Calculated properties

Formula	Method	Remark	Saddle-point energy for permeation relative to the free atom [eV]	Relative energy of the pass-through transition state (zero: Ti atom in its bulk) [eV]	Transition-state energy for passing through the sheet, relative to an adatom on the pristine sheet [eV]
Ti adatom on a free-standing 1H-MoS2 monolayer containing a single top-layer S vacancy	r2SCAN+rVV10	this method missed its lab check; the top is a crossing of two electronic states	-0.36	4.52	2.08